{"formula": "tetragonal In5N4Sb", "sg": "I-4", "xc": "GFN1-xTB (tight binding)", "compression modulus [GPa]": 64}
{"formula": "orthorhombic calcium chloride", "sg": "Pnnm", "xc": "DFT (PBEsol)", "compression modulus [GPa]": 20}